At the HSE06 on r2SCAN geometries level, an O atom (bonded to 1 In, 1 Ga and 1 Zn at 1.83 to 2.08 Å) in amorphous InGaZnO4 of low density (4.75 g/cm³) (defect-free, quenched sample 1) (remark: such values missed their lab check; a learned potential made the glass) shows a C_Q(¹⁷O) of 4.54 MHz.